Calculated properties

| crystal | symmetry | case | theory | remark | result | measured |
|---|---|---|---|---|---|---|
| monoclinic Na6SiWO8 | P2, monoclinic | - | GGA-PBEsol | - | V/N 11.7 Å^3/atom | - |
| hexagonal WNbS2Se2 | P-6m2, hexagonal | +2% biaxial strain in the (0001) plane, other dimensions held | RPBE | - | density of electronic states g(E) within roughly 0.2 eV on either side of the Fermi level 0.519 states/eV per atom | - |
| Cd2Hg2S3Se | P3m1 | -1% biaxial strain in the (10-10) plane | GGA-PBE | without LO-TO splitting | highest Γ-point phonon frequency 274 cm⁻¹ | - |
| 3R-CaSi2 | R-3m | -1.2% biaxial strain in the (0001) plane | GGA-PBE | - | density of electronic states g(E) within roughly 0.2 eV on either side of the Fermi level 0.224 states/eV per atom; mean Fermi velocity ⟨vF⟩ 4.072 10⁵ m/s; strain energy Es 3.233 meV atom⁻¹; half-trace of the in-plane stress tensor (compression negative) -1.981 GPa | - |
| monoclinic ordered Sn0.25Si0.75O2 | C2, monoclinic | - | GGA-PBEsol | - | formation energy from the elements -2.49 eV/atom | - |
| trigonal Hg2AsBr | P3m1, trigonal | - | GGA-PBEsol | doubtful | V/N 31.4 Å^3/atom | - |
| cubic Ni2CoSi | Fm-3m, cubic | - | GGA-PBEsol | - | density of electronic states g(E) within roughly 0.2 eV on either side of the Fermi level 1.266 states/eV per atom; mean Fermi velocity ⟨vF⟩ 2.166 10⁵ m/s; spin polarization near EF -56.50 %; largest local spin magnetic moment μ_spin 1.196 Bohr magnetons | - |
| rhombohedral ordered Ga1.5In0.5O3 | R3, rhombohedral | - | r²SCAN | - | B0 212 GPa | - |
| trigonal Nb2Si4C3Ge3 | P3m1, trigonal | - | PET-OMAD-S (machine-learned potential) | - | V/N 16.4 Å^3/atom | - |
| tetragonal TiZrBa2O6 | P4/mmm, tetragonal | +1.2% uniaxial strain along [110] | rigid-ion Morse (force field) | - | V/N 13.9 Å^3/atom | - |
| orthorhombic NiPtCoFe | Pmmm, orthorhombic | - | RPBE | - | density of electronic states g(E) within roughly 0.2 eV on either side of the Fermi level 0.671 states/eV per atom; spin polarization near EF -43.27 %; largest local spin magnetic moment μ_spin 2.894 Bohr magnetons | - |
| monoclinic ordered W0.5Mo0.5S2 | Pm, monoclinic | +2.25% biaxial strain in the (001) plane | PBE+D3(BJ) | - | hole effective mass (harmonic mean over directions) 0.590 mₑ; strain energy Es 14.84 meV atom⁻¹; half-trace of the in-plane stress tensor (compression negative) 6.074 GPa | - |
| trigonal ScYCe2O6 | P3m1, trigonal | at 8 GPa | GGA-PBEsol | - | lattice constant a 3.640 angstrom; c lattice constant 11.17 angstrom; density 6.611 g/cm^3; avg. NN distance rNN 2.206 angstrom; shortest O nearest-neighbour distance 2.003 angstrom; maximum first-shell bond length around oxygen 2.974 angstrom | - |
| monoclinic PdNiLi4As4 | C2/m, monoclinic | - | PET-OMat-S (machine-learned potential) | without LO-TO splitting | highest Γ-point phonon frequency 337 cm⁻¹ | - |
| MgCdSnGeO6 | R3 | - | vdW-DF-cx | - | hole effective mass (harmonic mean over directions) 1.937 mₑ | - |
| TiO2 | P3121 | - | GGA-PBEsol | - | low-frequency dielectric constant 8.1 | TiO2 (rutile, P42/mnm): static permittivity 85 (ceramic, 99.5% TiO2) |